Simulation summary

La2Pd4NiSb3 [P-4m2], neutral La vacancy, 30-atom cell
functional: r2SCAN meta-GGA
average displacement of first-nearest-neighbor atoms away from the defect site: 0.010 Å
largest host-atom relaxation distance: 0.516 Å

W2MoCo3 [Pmm2], neutral Mo vacancy, 36-atom cell, from the pure elements
functional: r2SCAN meta-GGA
energy of formation: -0.2 eV

Ga3Pd4Ca2Sb [P-4m2]
functional: r²SCAN+SOC
electronic DOS in a window of about ±0.4 eV centered on the Fermi energy: 0.430 states/eV per atom

AlSb
functional: PBEsol+D3(BJ)
calculated largest eigenvalue gap in the neighborhood of the Fermi level: 1.130 eV
calculated HOMO-LUMO energy gap ΔE_HL: 1.130 eV
expt.: band gap = 1.62 eV (300 K)

TiZrIn2F10 [Cm]
functional: DFT (PBEsol)
remark: doubtful
effective mass of electrons: 8.99 m_0

(110)-oriented Pt surface [I4/mmm], 21.3 Å thick film
functional: r2SCAN meta-GGA
mean distance to the closest neighbouring atom: 2.714 Å
film thickness measured between the outermost atomic centers: 19.07 Å
shortest nearest-neighbor distance: 2.714 Å

Cr2RhN [P-6m2], neutral Rh vacancy, 36-atom cell, from the pure elements
functional: r2SCAN meta-GGA
energy of formation: 3.2 eV

Heusler Co2MnGe, Pd replacing Ge (PdGe), 1 of 8 replaced
functional: DFT (PBEsol)
substitution energy: 1.6 eV